Computed values

formula	space group	case	functional	remark	result
ordered CoGe0.25Si0.75	P21	[100]–[010] shear strain: +2.25%	DFT-PBEsol	-	mean distance to the closest neighbouring atom 2.302 Å; shortest Ge–neighbor distance in the first coordination shell 2.326 Å; distance from germanium to the furthest atom in its first coordination sphere 2.810 Å
ordered W0.5Mo0.5Te2	-	free-standing 2D crystal	DFT-PBEsol	-	mean distance to the closest neighbouring atom 2.708 Å; z_max − z_min of the atomic positions 3.617 Å; a-axis length 3.494 Å; cell parameter along the b axis 6.053 Å; mean distance d_avg of the 3 nearest atoms from the Te site 2.709 Å
Mn2Ta2O7	Fd-3m	under biaxial strain of +1.6% in the (001) plane, other dimensions fixed	DFT-PBE	not the ground state	mean distance to the closest neighbouring atom 2.061 Å; shortest Mn–neighbor distance in the first coordination shell 2.263 Å; distance from manganese to the furthest atom in its first coordination sphere 2.263 Å
HfTiS4	-	sheet	DFT (r2SCAN)	-	mean distance to the closest neighbouring atom 2.461 Å; z_max − z_min of the atomic positions 2.867 Å; a-axis length 3.547 Å; cell parameter along the b axis 6.134 Å; mean distance d_avg of the 3 nearest atoms from the S site 2.488 Å
Ta4MoS10	-	free-standing 2D crystal, +0.8% in-plane biaxial strain	DFT-PBE	-	mean distance to the closest neighbouring atom 2.465 Å; z_max − z_min of the atomic positions 3.142 Å; shortest S–neighbor distance in the first coordination shell 2.433 Å; distance from sulfur to the furthest atom in its first coordination sphere 2.506 Å
ScInGa2O6	P-3m1	under biaxial strain of +2% in the (0001) plane, other dimensions fixed	DFT-PBEsol	-	mean distance to the closest neighbouring atom 2.005 Å; shortest O–neighbor distance in the first coordination shell 1.950 Å; distance from oxygen to the furthest atom in its first coordination sphere 2.217 Å
magnesium metasilicate	C2/m	[010] axis strained by +2.25%, remaining dimensions unchanged	DFT-PBE	-	mean distance to the closest neighbouring atom 1.719 Å; shortest O–neighbor distance in the first coordination shell 1.607 Å; distance from oxygen to the furthest atom in its first coordination sphere 1.731 Å
Nb2Mo4IrPt	Pm	[010] axis strained by +1.6%, remaining dimensions unchanged	DFT (LDA)	-	mean distance to the closest neighbouring atom 2.547 Å; shortest Pt–neighbor distance in the first coordination shell 2.771 Å; distance from platinum to the furthest atom in its first coordination sphere 2.843 Å
MnFe2Ni9	P-3m1	under biaxial strain of +1.5% in the (0001) plane, other dimensions fixed	DFT-PBEsol	-	mean distance to the closest neighbouring atom 2.474 Å; shortest Fe–neighbor distance in the first coordination shell 2.476 Å; distance from iron to the furthest atom in its first coordination sphere 2.508 Å
In6N2As3Sb	P3m1	[11-20] axis strained by -3%, remaining dimensions unchanged	DFT (LDA)	-	mean distance to the closest neighbouring atom 2.372 Å; shortest In–neighbor distance in the first coordination shell 2.113 Å; distance from indium to the furthest atom in its first coordination sphere 2.601 Å
CdSnO2	-	sheet	DFT-PBE	-	mean distance to the closest neighbouring atom 2.232 Å; z_max − z_min of the atomic positions 1.741 Å; a-axis length 4.163 Å; mean distance d_avg of the 4 nearest atoms from the Cd site 2.204 Å
ordered Zn0.5Hg0.5Se0.5Te0.5	R3m	in the CdHgSeTe lattice	DFT-PBE	-	mean distance to the closest neighbouring atom 2.738 Å; mean distance d_avg of the 4 nearest atoms from the Zn site 2.731 Å
MgBi2TiO6	R-3	+1.5% biaxial strain in the (0001) plane, other dimensions held	DFT-PBEsol	-	mean distance to the closest neighbouring atom 2.073 Å; shortest Bi–neighbor distance in the first coordination shell 2.402 Å
niobia	Pmmn	[001] axis strained by +2%, remaining dimensions unchanged	DFT-PBEsol	-	mean distance to the closest neighbouring atom 1.855 Å; shortest Nb–neighbor distance in the first coordination shell 1.774 Å
ordered Ta5Ge1.5Si1.5	Fmm2	[001] axis strained by +3%, remaining dimensions unchanged	DFT-PBE	-	mean distance to the closest neighbouring atom 2.658 Å; shortest Ta–neighbor distance in the first coordination shell 2.581 Å; distance from tantalum to the furthest atom in its first coordination sphere 3.553 Å
HfMoSi	Pnma	[010]–[001] shear strain: +2.25%	DFT-PBEsol	-	mean distance to the closest neighbouring atom 2.553 Å; shortest Hf–neighbor distance in the first coordination shell 2.704 Å; distance from hafnium to the furthest atom in its first coordination sphere 3.085 Å